Simulation summary

Within optB88-vdW, a neutral Ru-on-Ir antisite in MgRuIrGe [F-43m] (32-atom cell) is found to have a density of states N(E) averaged over approximately EF ± 0.4 eV of 0.524 states/eV per atom. Silver substituting for copper (7-fold site) in SrCuBi [R3m, No. 160] (1 of 8 replaced) was studied in DFT-PBEsol, where its density of states N(E) averaged over approximately EF ± 0.4 eV equals 0.218 states/eV per atom.